Calculated properties

an optimally tuned hybrid (PBE-based) predicts that tetragonal SnGe2Si (I-42d) has a tuned share of exact exchange at short range of 22.9 % and a spread of the Wannier function that it's tuned on of 5.19 Å².

an optimally tuned hybrid (PBE-based) predicts that omeiite (OsAs2) has a tuned share of exact exchange at short range of 7.0 % and a spread of the Wannier function that it's tuned on of 2.75 Å².

an optimally tuned hybrid (PBE-based) predicts that monoclinic TaO(AsO4) (P21/c) has a tuned share of exact exchange at short range of 23.9 % and a spread of the Wannier function that it's tuned on of 1.11 Å².

an optimally tuned hybrid (PBE-based) gives cubic K2Sn2O3 (I213) a tuned share of exact exchange at short range of 44.3 % and a spread of the Wannier function that it's tuned on of 1.87 Å².

an optimally tuned hybrid (PBE-based) predicts that Zn2OH(OH) (Cmc21) has a tuned share of exact exchange at short range of 26.7 % and a spread of the Wannier function that it's tuned on of 0.96 Å².

an optimally tuned hybrid (PBE-based) gives Li3BaCaPN4 (P-1) a tuned share of exact exchange at short range of 20.9 % and a spread of the Wannier function that it's tuned on of 3.12 Å².

an optimally tuned hybrid (PBE-based) gives α-GaF3 a tuned share of exact exchange at short range of 41.5 % and a spread of the Wannier function that it's tuned on of 0.60 Å².

an optimally tuned hybrid (PBE-based) gives 1T-HfSe2 (P-3m1) a tuned share of exact exchange at short range of 30.5 % and a spread of the Wannier function that it's tuned on of 2.66 Å².

an optimally tuned hybrid (PBE-based) predicts that triclinic HfTeO5 (P-1) has a tuned share of exact exchange at short range of 26.9 % and a spread of the Wannier function that it's tuned on of 0.94 Å².

an optimally tuned hybrid (PBE-based) gives CaAl2Si2-type BaCd2As2 a tuned share of exact exchange at short range of 23.6 % and a spread of the Wannier function that it's tuned on of 4.24 Å².

an optimally tuned hybrid (PBE-based) gives rhombohedral Mg5SeS4 (R3m) a tuned share of exact exchange at short range of 38.3 % and a spread of the Wannier function that it's tuned on of 2.24 Å².

an optimally tuned hybrid (PBE-based) predicts that Cd2AlTaO6 (P21/c) has a tuned share of exact exchange at short range of 24.7 % and a spread of the Wannier function that it's tuned on of 1.07 Å².

an optimally tuned hybrid (PBE-based) gives NaAgCl2 (R-3m) a tuned share of exact exchange at short range of 39.4 % and a spread of the Wannier function that it's tuned on of 5.56 Å².

an optimally tuned hybrid (PBE-based) predicts that triclinic K12(AsO5)(AsO4)3 (P1) has a tuned share of exact exchange at short range of 36.3 % and a spread of the Wannier function that it's tuned on of 1.47 Å².

an optimally tuned hybrid (PBE-based) gives rhombohedral Ca2Mg2Zn4As2Te3Se2 (R3m) a tuned share of exact exchange at short range of 40.4 % and a spread of the Wannier function that it's tuned on of 3.11 Å².

an optimally tuned hybrid (PBE-based) gives monoclinic Cu2ZnSiTe2Se2 (C2) a tuned share of exact exchange at short range of 26.8 % and a spread of the Wannier function that it's tuned on of 0.72 Å².